First-principles data

We ran PBEsol on HSE06 bands+SOC on wurtzite ZnS in P6_3mc (+1.2% uniaxial strain along [11-20]) and found that its isotropic average of the electron mobility at T = 300 K is 428.1 cm²/Vs, its longitudinal electron mobility (parallel to stress, 300 K) is 423.0 cm²/Vs, its mean electron mobility transverse to the applied stress at 300 K is 430.6 cm²/Vs, its Tr(μ_h)/3 at T = 300 K is 45.62 cm²/Vs, its hole mobility along the stress direction at 300 K is 31.89 cm²/Vs and its average μ_h normal to the stress axis at 300 K is 52.48 cm²/Vs. As measured, unstrained ZnS (cubic, F-43m) has a hole mobility of 0.001 m²/(V s) (298 K). As measured, unstrained ZnS (zincblende, F-43m) has an electron mobility of 165 cm²/(V s) (300 K, intrinsic).

We ran PBEsol on HSE06 bands+SOC on NaTaSe2 in P-6m2 and found that its isotropic average of the electron mobility at T = 300 K is 102.7 cm²/Vs, its basal-plane electron mobility at 300 K is 84.27 cm²/Vs, its electron mobility along the c axis at 300 K is 139.5 cm²/Vs, its Tr(μ_h)/3 at T = 300 K is 186.3 cm²/Vs, its in-plane (ab) hole mobility at 300 K is 254.6 cm²/Vs and its hole mobility μ_h along [001] at 300 K is 49.87 cm²/Vs.

We ran PBEsol on HSE06 bands+SOC on In2BP3 in I-4m2 and found that its isotropic average of the electron mobility at T = 300 K is 176.8 cm²/Vs, its basal-plane electron mobility at 300 K is 210.5 cm²/Vs, its electron mobility along the c axis at 300 K is 109.3 cm²/Vs, its average electron mobility μ_e parallel to the strain plane at 300 K is 210.5 cm²/Vs, its out-of-plane electron mobility at 300 K under in-plane strain is 109.3 cm²/Vs and its Tr(μ_h)/3 at T = 300 K is 277.0 cm²/Vs.

When SrZrO2Se in P4mm is calculated with PBEsol on HSE06 bands+SOC, the isotropic average of the electron mobility at T = 300 K is 47.05 cm²/Vs, the basal-plane electron mobility at 300 K is 15.02 cm²/Vs and the electron mobility along the c axis at 300 K is 111.1 cm²/Vs.